Computed values

| Formula | Space group | Functional | Plasma energy ħω_p [eV] | √⟨v_F²⟩ [×10⁵ m/s] | Bulk resistivity × electron mean free path [×10⁻¹⁶ Ω m²] | Plasma frequency along the direction where it is lowest [eV] | Highest plasma frequency ωp in any direction [eV] | Product of bulk resistivity and mean free path (ρ0λ) along the optimal axis [×10⁻¹⁶ Ω m²] |
|---|---|---|---|---|---|---|---|---|
| Hf4ZnAl | C2/m | DFT (r2SCAN) | 3.90 | 4.59 | 15.8 | 2.59 | 4.63 | 11.2 |
| Sc4RuCu2 | R-3m | DFT (r2SCAN) | 3.49 | 3.46 | 14.8 | 3.47 | 3.53 | 14.3 |
| RuRhPt | Pmmn | DFT (r2SCAN) | 6.25 | 4.21 | 5.83 | 5.50 | 7.39 | 4.35 |
| Mg6Ni | P-1 | DFT (r2SCAN) | 5.04 | 7.98 | 16.3 | 4.53 | 5.49 | 14.4 |